crystal & space group & case & theory & share of the lattice thermal conductivity that is tunnelling between modes at 300 K by the Boltzmann equation in HSE06, with one element's mass changed [%] & share of the heat-carrying phonons' scattering that is by four-phonon collisions at 300 K by the Boltzmann equation in HSE06, with one element's mass changed [%] & free path beyond which half of the heat is carried at 300 K by the Boltzmann equation in HSE06, with one element's mass changed [nm] & lattice thermal conductivity along a at 300 K by the Boltzmann equation in HSE06, with one element's mass changed [W/(m K)] & lattice thermal conductivity along b at 300 K by the Boltzmann equation in HSE06, with one element's mass changed [W/(m K)] & lattice thermal conductivity along c at 300 K by the Boltzmann equation in HSE06, with one element's mass changed [W/(m K)] \\
\hline
phenacite-type Zn$_{2}$GeO$_{4}$ & - & temperature: 300, mass of: Ge, mass: 220.0 & Boltzmann equation in the hybrid HSE06, with Ge's mass set to 220 & 6.05 & 8.6 & 81.7 & 4.76 & 4.76 & 8.87 \\
Ag$_{2}$CdGeTe$_{4}$ & I$\bar{4}$ & temperature: 300, mass of: Cd, mass: 200.6 & Boltzmann equation in the hybrid HSE06, with Cd's mass set to 200.6 & 6.00 & 24.0 & 89.3 & 1.25 & 1.25 & 1.29 \\